Calculated properties

- HfO2/SiO2 gate stack on Si(110), O atom (bonded to 3 Hf at 2.02 to 2.28 Å; 5.2 Å from the defect's centre; 3.2 Å into the amorphous HfO2 from the SiO2/HfO2 interface nearest the channel's lower face) at interstitial H (charge +1; 5.2 Å into the amorphous HfO2 from the SiO2/HfO2 interface nearest the channel's lower face) in a stack: PBEsol ΔSCF on HSE06 geometries (remark: atoms' shifts narrowly missed their lab check; one small model of the interface; includes a wider rearrangement of the stack; a final state kept from drawing electrons into an empty level) O 1s BE shift vs. the same atom without the defect 1.35 eV, O 1s core-level shift in the initial-state approximation, with respect to the same atom in the absence of the defect 1.37 eV, ΔEB^final(O 1s), screening term only, vs. the same atom without the defect -0.02 eV
- amorphous In-Ga oxide (In:Ga = 1:1), O atom (neighbours Ga at 1.82 Å (which has 4 O), Ga at 1.87 Å (5 O), In at 2.19 Å (5 O); 2.65 Å from the defect) at interstitial H (charge -1; as H on metal; nearest metals In at 1.8 Å, Ga at 2.9 Å, Ga at 3.0 Å, Ga at 3.2 Å and Ga at 3.3 Å): r2SCAN ΔSCF (remark: not checked against measurements; a learned potential made the glass; usually not the lowest form at this charge; without the cell's charged background, about 0.2 eV higher per unit of positive charge) oxygen 1s core-level binding energy minus its mean value in the film without defects -0.60 eV
- amorphous In-Ga oxide (In:Ga = 3:1), O atom (neighbours In at 2.07 Å (which has 6 O), In at 2.14 Å (6 O), In at 2.15 Å (5 O), In at 2.61 Å (7 O); 2.58 Å from the defect) at interstitial H (charge -1; as H on metal; nearest metals In at 1.9 Å, In at 1.9 Å, In at 2.4 Å, In at 3.1 Å and In at 3.2 Å): r2SCAN ΔSCF (remark: not checked against measurements; a learned potential made the glass; usually not the lowest form at this charge; without the cell's charged background, about 0.2 eV higher per unit of positive charge) oxygen 1s core-level binding energy minus its mean value in the film without defects -0.68 eV
- monoclinic HfO2, Vac_O-Nb_Hf, charge +1, on the O site with 4 Hf at 2.14 to 2.25 Å, atom: O with 1 Nb at 1.93 Å and 2 Hf at 2.13 to 2.19 Å, 1.9 Å from the defect: HSE06 ΔSCF on r2SCAN geometries (remark: such values missed their lab check) O 1s BE shift referenced to the same crystallographic site in the pristine host 0.57 eV, ΔEB(O 1s) relative to the perfect-crystal O site average 0.31 eV
- cubic Sc2O3 in Ia-3, N on O's site next to interstitial H, charge 0, atom: O with 4 Sc at 2.06 to 2.19 Å, 2.7 Å from the defect: r2SCAN ΔSCF (remark: such values missed their lab check) O 1s core-level binding energy shift from the defect-free crystal -0.09 eV, O 1s BE shift due to initial-state effects, relative to the perfect lattice -0.06 eV, core-hole screening component of the oxygen 1s XPS chemical shift vs. the defect-free crystal -0.03 eV
- hydroxylated α-cristobalite SiO2(101) (single silanols, 4.9 OH/nm²), O atom (in C3H9O4Si; bonded to O and Si) of the adsorbed product of the step O-SiHMe(OEt)* + O3 → O-SiH(OEt)(OOOMe)* (earlier: SiHMe(OEt)2 binds at O-H and loses OEt as EtOH), adsorbed at a surface density of 0.61 × 10¹⁴ per cm²: r2SCAN ΔSCF on r2SCAN+rVV10 geometries (remark: not checked against measurements; the product may have lower forms; less sure, as electrons probably drifted into a level that the hole pulls down) ΔBE(O 1s) vs. O bonded to O in O3(g) -3.41 eV, final-state part of ΔBE(O 1s) vs. O bonded to O in O3(g) -1.80 eV
- amorphous In-Ga-Zn oxide (In:Ga:Zn = 1:3:6), O atom (of a hydroxyl; neighbours Zn at 1.96 Å (which has 5 O), Ga at 2.07 Å (4 O), Zn at 2.09 Å (4 O); H at 0.995 Å; 1.0 Å from the defect) at interstitial H (charge -1; as a hydroxyl; nearest metals Zn at 2.4 Å, In at 2.6 Å, Ga at 2.6 Å, Ga at 2.6 Å and Zn at 2.7 Å): HSE06 ΔSCF on r2SCAN geometries (remark: a learned potential made the glass; metals trap two of the electrons, and in HSE06 such forms are almost never as stable as charge +1; without the cell's charged background, about 0.2 eV higher per unit of positive charge) oxygen 1s core-level binding energy minus its mean value in the film without defects 0.84 eV
- ZrO2/SiO2 gate stack on Si(001), O atom (bonded to 2 Si at 1.65 to 1.66 Å with an angle of 140°; 2.6 Å from the defect's centre; 2.9 Å into the amorphous SiO2 from the Si/SiO2 interface at the channel's upper face) at an O vacancy (charge 0; 2.2 Å into the amorphous SiO2 from the Si/SiO2 interface at the channel's upper face) in a stack: PBEsol ΔSCF on HSE06 geometries (remark: atoms' shifts narrowly missed their lab check; one small model of the interface) O 1s core-level shift relative to the mean binding energy inside the defect-free amorphous SiO2 on the channel's upper face -0.35 eV, ΔEIS(O 1s) relative to the mean line in defect-free amorphous SiO2 on the channel's upper face -0.11 eV, O 1s shift, final-state (screening) part, relative to the mean line inside the defect-free amorphous SiO2 on the upper face of the channel -0.24 eV
- monoclinic ZrO2, Vac_O-Ti_Zr, charge +2, on the O site with 3 Zr at 2.05 to 2.16 Å, atom: O with 1 Ti at 1.91 Å and 3 Zr at 2.17 to 2.33 Å, 1.9 Å from the defect: r2SCAN ΔSCF (remark: such values missed their lab check) O 1s BE shift referenced to the same crystallographic site in the pristine host 0.65 eV, ΔEB(O 1s) relative to the perfect-crystal O site average 0.87 eV, O 1s BE shift due to initial-state effects, relative to the same lattice site in the pristine bulk 0.78 eV, core-hole screening component of the oxygen 1s XPS chemical shift vs. the same crystallographic site in the defect-free crystal -0.13 eV
- amorphous gallium-zinc oxide (1:2 Ga:Zn), O atom (of a hydroxyl; neighbours Zn at 2.05 Å (which has 3 O), Zn at 2.08 Å (5 O), Zn at 2.16 Å (5 O); H at 0.968 Å; 0.97 Å from the defect) at interstitial H (charge -1; as a hydroxyl; nearest metals Zn at 2.2 Å, Zn at 2.4 Å, Zn at 2.4 Å, Zn at 2.4 Å and Zn at 2.7 Å): r2SCAN ΔSCF (remark: a learned potential made the glass; metals trap two of the electrons, and in HSE06 such forms are almost never as stable as charge +1; includes a lasting rearrangement of the glass; without the cell's charged background, about 0.2 eV higher per unit of positive charge) oxygen 1s core-level binding energy minus its mean value in the film without defects 1.07 eV
- Al2O3 on the Ga-terminated GaSb(001) surface, O atom (bonded to 2 Al at 1.73 to 1.80 Å and 1 Ga at 2.15 Å; 0.3 Å into the amorphous Al2O3 from the interface) in a stack: r2SCAN ΔSCF on HSE06 geometries (remark: atoms' shifts narrowly missed their lab check; one small model of the interface) O 1s BE shift (reference: mean peak position inside the amorphous Al2O3 film) -0.88 eV
- amorphous indium-zinc oxide (5:1 In:Zn), O atom (neighbours In at 2.04 Å (which has 5 O), In at 2.12 Å (5 O), In at 2.27 Å (6 O), Zn at 2.35 Å (5 O); 2.58 Å from the defect) at an O vacancy (charge +2; the missing O was bonded to 3 In and 1 Zn; nearest metals Zn at 2.1 Å, In at 2.4 Å, In at 2.5 Å, In at 2.6 Å and In at 3.1 Å): HSE06 ΔSCF on r2SCAN geometries (remark: not checked against measurements; a learned potential made the glass; without the cell's charged background, about 0.2 eV higher per unit of positive charge) oxygen 1s core-level binding energy minus its mean value in the film without defects 0.09 eV
- C-type Y2O3, Vac_Y-Zr_Y, charge -2, on the Y site with 6 O at 2.28 Å and the Y site with 6 O at 2.25 to 2.33 Å, atom: O with 1 Zr at 2.08 Å and 2 Y at 2.18 to 2.19 Å, 2.1 Å from the defect: HSE06 ΔSCF on r2SCAN geometries (remark: such values missed their lab check) O 1s core-level binding energy shift from the defect-free crystal -0.79 eV
- amorphous In-Ga-Zn oxide (In:Ga:Zn = 2:3:1), O atom (neighbours Ga at 1.91 Å (which has 4 O), Ga at 2.12 Å (4 O), In at 2.15 Å (5 O), In at 2.57 Å (6 O); 2.4 Å from the defect) at an O vacancy (charge 0; the missing O was bonded to 2 In and 2 Ga; nearest metals In at 1.9 Å, Ga at 1.9 Å, Ga at 2.4 Å, In at 2.4 Å and In at 3.6 Å): HSE06 ΔSCF on r2SCAN geometries (remark: not checked against measurements; a learned potential made the glass) oxygen 1s core-level binding energy minus its mean value in the film without defects 0.22 eV
- m-HfO2(001) on a-SiO2, O atom (bonded to 2 Si at 1.61 to 1.62 Å with an angle of 129°; 4.8 Å from the defect's centre; 6.1 Å into the amorphous SiO2 from the other interface) at interstitial H (charge -1; 5.2 Å into the amorphous SiO2 from the interface) in a stack: HSE06 ΔSCF (remark: atoms' shifts narrowly missed their lab check; one small model of the interface; includes this model's interface dipole) ΔEB(O 1s) relative to the average inside defect-free monoclinic HfO2 1.08 eV
- pristine hexagonal La2O3(0001), surface O atom (bonded to 3 La, and to Si of the adsorbate; 0.5 Å above the adsorbate-free surface's top heavy atom) beside reacted SiH2I2 (split into H2ISi (on La and O) and I (on La)), adsorbed at a surface density of 0.83 × 10¹⁴ per cm²: PBEsol ΔSCF on r2SCAN+rVV10 geometries (remark: its lab check passed, but had no case like this; the substrate's O line converged slowly; other products may be lower; a little less sure, as it converged slowly) O 1s binding energy shift relative to the substrate peak 2.23 eV